HZO (space group Pc), point defect Y_Hf, polar orthorhombic phase, Hf and Zr in alternate (001) planes, charge 0, spin 1/2, about C1 symmetry, nucleus: O with 1 Hf at 2.02 Å, 1 Zr at 2.14 Å and 1 Y at 2.43 Å, 2.36 Å from the atom with the most spin / r²SCAN on HSE06 geometries (remark: a lower, rearranged state exists; the defect's images may have set the spin's place; in a test radical the isotropic part was over 25% off the all-electron value) / ¹⁷O isotropic hyperfine coupling constant -51.7 MHz / anisotropic part b of the ¹⁷O hyperfine interaction (A∥ = a_iso + 2b) -52.1 MHz
monoclinic ZrO2 (space group P21/c), C on O's site next to Si on Zr's site, charge +1, spin 1/2, on the O site with 4 Zr at a mean 2.21 Å, about C1 symmetry, nucleus: O with 3 Zr at 2.07 to 2.14 Å, 2.74 Å from the atom with the most spin / HSE06 hybrid DFT (remark: this charge is never the stable one) / ¹⁷O isotropic hyperfine coupling constant -14.1 MHz / anisotropic part b of the ¹⁷O hyperfine interaction (A∥ = a_iso + 2b) -3.40 MHz / ¹⁷O quadrupolar coupling constant C_Q -1.05 MHz / quadrupole asymmetry parameter 0.64 / ∫(ρ↑ − ρ↓) dV over the atom's Voronoi cell 0.024 electrons / PAW-sphere s spin population of the atom 0.002 electrons
alpha-Al2O3 (space group R-3c), Ge on Al's site next to Si on Al's site, charge +1, spin 1/2, about C1 symmetry, nucleus: O with 3 Al at 1.85 to 2.00 Å and 1 Ge at 1.87 Å, 1.87 Å from the atom with the most spin / PBEsol on HSE06 geometries (remark: this charge is never the stable one) / ¹⁷O isotropic hyperfine coupling constant -94.2 MHz / anisotropic part b of the ¹⁷O hyperfine interaction (A∥ = a_iso + 2b) -14.1 MHz / ∫(ρ↑ − ρ↓) dV over the atom's Voronoi cell 0.086 electrons
HfO2 (space group Pca21), In on Hf's site, charge -2, spin 1/2, about C1 symmetry, nucleus: O with 2 Hf at 2.03 Å and 1 In at 2.15 Å, 2.15 Å from the atom with the most spin / PBEsol on HSE06 geometries (remark: this charge is never the stable one; the electron may be partly the host's own) / ¹⁷O isotropic hyperfine coupling constant -94.6 MHz / anisotropic part b of the ¹⁷O hyperfine interaction (A∥ = a_iso + 2b) -8.07 MHz / ¹⁷O quadrupolar coupling constant C_Q 1.76 MHz / ∫(ρ↑ − ρ↓) dV over the atom's Voronoi cell 0.067 electrons
bixbyite yttria, Si_Y–Ge_Y center, charge +1, spin 1/2, on the Y site with 6 O at a mean 2.28 Å and the Y site with 6 O at a mean 2.28 Å, about C1 symmetry, nucleus: O with 1 Ge at 1.89 Å and 3 Y at 2.37 to 2.47 Å, 1.89 Å from the atom with the most spin / HSE06 hybrid DFT (remark: this charge is never the stable one) / ¹⁷O isotropic hyperfine coupling constant -63.9 MHz / anisotropic part b of the ¹⁷O hyperfine interaction (A∥ = a_iso + 2b) -16.9 MHz / ¹⁷O quadrupolar coupling constant C_Q -5.03 MHz / quadrupole asymmetry parameter 0.33 / ∫(ρ↑ − ρ↓) dV over the atom's Voronoi cell 0.107 electrons / PAW-sphere s spin population of the atom 0.008 electrons
rutile GeO2 (space group P42/mnm), Ru on Ge's site, charge +1, spin 3/2, about D2h symmetry, nucleus: O with 2 Ge at 1.90 to 1.95 Å and 1 Ru at 1.91 Å, 1.91 Å from the atom with the most spin, mean of 4 alike / PBEsol on HSE06 geometries (remark: not a gapped ground state in this method) / ¹⁷O isotropic hyperfine coupling constant -2.11 MHz / anisotropic part b of the ¹⁷O hyperfine interaction (A∥ = a_iso + 2b) -6.39 MHz / ¹⁷O quadrupolar coupling constant C_Q 5.96 MHz / ∫(ρ↑ − ρ↓) dV over the atom's Voronoi cell 0.165 electrons
A-lanthana, V_O–Hf_La center, charge -3, spin 1, on the O site with 4 La at a mean 2.39 Å, about Cs symmetry, nucleus: O with 1 Hf at 2.04 Å and 3 La at 2.43 to 2.61 Å, 2.61 Å from the atom with the most spin / HSE06 hybrid DFT (remark: the ground state is unsure) / ¹⁷O isotropic hyperfine coupling constant -2.95 MHz / anisotropic part b of the ¹⁷O hyperfine interaction (A∥ = a_iso + 2b) -1.96 MHz / ∫(ρ↑ − ρ↓) dV over the atom's Voronoi cell 0.095 electrons / PAW-sphere s spin population of the atom 0.001 electrons / spin-up minus spin-down p occupation in the atom's PAW sphere 0.027 electrons
tetragonal rutile stannic oxide, point defect Ni_Sn, charge -1, spin 3/2, about D2h symmetry, nucleus: O with 1 Ni at 2.03 Å and 2 Sn at 2.03 to 2.04 Å, 2.03 Å from the atom with the most spin, mean of 4 alike / DD-PBE0 on HSE06 geometries (remark: the ground state is unsure) / ¹⁷O isotropic hyperfine coupling constant -20.4 MHz / anisotropic part b of the ¹⁷O hyperfine interaction (A∥ = a_iso + 2b) -5.76 MHz / ¹⁷O quadrupolar coupling constant C_Q 6.57 MHz / ∫(ρ↑ − ρ↓) dV over the atom's Voronoi cell 0.114 electrons
beta-Ga2O3 (space group C2/m), Zn on Ga's site next to Zn on Ga's site, charge -1, spin 1/2, on the Ga site with 4 O at a mean 1.84 Å and the Ga site with 4 O at a mean 1.84 Å, about Cs symmetry, nucleus: O with 3 Ga at 1.85 to 1.99 Å, 2.55 Å from the atom with the most spin / PBEsol on HSE06 geometries / ¹⁷O isotropic hyperfine coupling constant -18.8 MHz / anisotropic part b of the ¹⁷O hyperfine interaction (A∥ = a_iso + 2b) -22.9 MHz / ¹⁷O quadrupolar coupling constant C_Q 3.47 MHz / ∫(ρ↑ − ρ↓) dV over the atom's Voronoi cell 0.142 electrons
w-aluminum nitride, Y_Al–O_N center, charge 0, spin 1/2, about C1 symmetry, nucleus: O with 3 Al at 1.83 to 2.01 Å and 1 Y at 2.22 Å, part of the defect, 2.01 Å from the atom with the most spin / PBEsol on HSE06 geometries (remark: this charge is never the stable one) / ¹⁷O isotropic hyperfine coupling constant -94.6 MHz / anisotropic part b of the ¹⁷O hyperfine interaction (A∥ = a_iso + 2b) -6.68 MHz / ¹⁷O quadrupolar coupling constant C_Q 2.52 MHz / ∫(ρ↑ − ρ↓) dV over the atom's Voronoi cell 0.073 electrons
α-quartz silicon dioxide, Ga_Si–As_Si center, charge -1, spin 1/2, about C1 symmetry, nucleus: O with 1 Si at 1.62 Å and 1 As at 1.88 Å, 1.88 Å from the atom with the most spin / HSE06 hybrid DFT (remark: this charge is never the stable one) / ¹⁷O isotropic hyperfine coupling constant -97.3 MHz / anisotropic part b of the ¹⁷O hyperfine interaction (A∥ = a_iso + 2b) -43.8 MHz / ∫(ρ↑ − ρ↓) dV over the atom's Voronoi cell 0.250 electrons / PAW-sphere s spin population of the atom 0.012 electrons / spin-up minus spin-down p occupation in the atom's PAW sphere 0.212 electrons
wurtzite ZnO (space group P63mc), Cu on Zn's site next to a vacancy of O, charge 0, spin 1/2, about Cs symmetry, nucleus: O with 1 Cu at 1.91 Å and 3 Zn at 2.00 Å, 1.91 Å from the atom with the most spin / PBEsol on HSE06 geometries (remark: this charge is never the stable one; not a gapped ground state in this method) / ¹⁷O isotropic hyperfine coupling constant -19.8 MHz / anisotropic part b of the ¹⁷O hyperfine interaction (A∥ = a_iso + 2b) -13.3 MHz / ¹⁷O quadrupolar coupling constant C_Q -1.54 MHz / ∫(ρ↑ − ρ↓) dV over the atom's Voronoi cell 0.095 electrons
hafnon (hafnium orthosilicate), point defect Ni_Hf, charge -1, spin 3/2, about Cs symmetry, nucleus: O with 1 Si at 1.63 Å, 1 Ni at 2.10 Å and 1 Hf at 2.21 Å, 2.1 Å from the atom with the most spin, mean of 2 alike / HSE06 hybrid DFT / ¹⁷O isotropic hyperfine coupling constant -27.9 MHz / anisotropic part b of the ¹⁷O hyperfine interaction (A∥ = a_iso + 2b) -5.37 MHz / ∫(ρ↑ − ρ↓) dV over the atom's Voronoi cell 0.087 electrons / PAW-sphere s spin population of the atom 0.010 electrons / spin-up minus spin-down p occupation in the atom's PAW sphere 0.076 electrons
anatase titania (space group I4_1/amd), point defect Co_Ti, charge -1, spin 2, about Cs symmetry, nucleus: O with 1 Co at 1.88 Å and 2 Ti at 1.92 to 1.97 Å, 1.88 Å from the atom with the most spin / HSE06 hybrid DFT / ¹⁷O isotropic hyperfine coupling constant -20.0 MHz / anisotropic part b of the ¹⁷O hyperfine interaction (A∥ = a_iso + 2b) -3.33 MHz / ¹⁷O quadrupolar coupling constant C_Q -2.31 MHz / quadrupole asymmetry parameter 0.25 / ∫(ρ↑ − ρ↓) dV over the atom's Voronoi cell 0.172 electrons / PAW-sphere s spin population of the atom 0.010 electrons
MgO (space group Fm-3m), Sc on Mg's site next to a vacancy of Mg, charge 0, spin 1/2, about Cs symmetry, nucleus: O with 6 Mg at 2.08 to 2.15 Å, 2.94 Å from the atom with the most spin / PBEsol on HSE06 geometries (remark: HSE06, which gave the structure, may spread the hole too far) / ¹⁷O isotropic hyperfine coupling constant -0.77 MHz / anisotropic part b of the ¹⁷O hyperfine interaction (A∥ = a_iso + 2b) -5.00 MHz / ¹⁷O quadrupolar coupling constant C_Q -0.62 MHz / ∫(ρ↑ − ρ↓) dV over the atom's Voronoi cell 0.031 electrons
bixbyite indium(III) oxide, point defect As_O, charge +2, spin 1/2, about C1 symmetry, nucleus: O with 1 As at 1.79 Å and 2 In at 2.23 to 2.24 Å, 1.79 Å from the atom with the most spin / r²SCAN on HSE06 geometries (remark: this charge is never the stable one; in a test radical the isotropic part was over 25% off the all-electron value) / ¹⁷O isotropic hyperfine coupling constant -15.8 MHz / anisotropic part b of the ¹⁷O hyperfine interaction (A∥ = a_iso + 2b) -14.9 MHz